When monoclinic Mg2Cd2HgTe5 (Cm) ((001) plane strained biaxially by +2%) is calculated with HSE06, the calculated band-gap energy is 1.62 eV.

We ran HSE06 on orthorhombic PbHgSe2 (Pmc21) and found that its ρ_calc is 6.936 g/cm^3, its mean nearest-neighbour distance is 2.716 Å, its cell length a is 4.354 Å, its unit cell dimension b is 9.214 Å and its ⟨d⟩ from the Hg site to its 4 NNs is 2.687 Å.

When tetragonal LiAg2PS4 (I-42m) is calculated with PET-OMat-S (machine-learned potential), the E_f is -0.44 eV/atom.

We ran PBEsol+DMFT on ZrMnIr (Imma) (+1.5% biaxial strain in the (001) plane, other dimensions held) and found that its maximum long-time d-shell magnetic moment in the paramagnetic phase is 2.133 Bohr magnetons and its max. d-shell μ_inst is 2.788 Bohr magnetons.

We ran LDA on hexagonal Au2InSb2 (P63/mmc) and found that its calculated band-gap energy is 0.00 eV.

We ran PBEsol on rhombohedral zinc metasilicate (ZnSiO3) (R3c) and found that its static k value is 24.1.

We ran MS0 on PbMg2S3 (P3m1) and found that its E_f is -1.13 eV/atom.

We ran PBEsol on Au2Ag6P (Immm) and found that its bulk modulus is 130 GPa.

We ran MACE-MPA-0 (machine-learned potential) on tetragonal CaPr2Sc2O7 (I4/mmm) and found that its mean atomic volume is 14.2 Å³ per atom.

We ran HSE06 on tetragonal ScRhGaAl4 (P4/mmm) and found that its softest optical mode frequency at q = 0 (negative if unstable) is 132.8 cm^-1.

We ran r2SCAN on hollandite titania (remark: doubtful) and found that its mh* (harmonic average over directions) is 2.030 m0. In experiments on TiO2 (anatase, I41/amd), the hole mass is 0.8 m_e.

We ran PET-MAD-S 1.6 (machine-learned potential) on Cu2Te (P4/nmm) (remark: doubtful: it includes the strain energy of another functional's geometry) and found that its E_f is 0.05 eV/atom. Measurements on Cu2Te (phase not stated) find a formation enthalpy of -10 kcal/mol (298 K).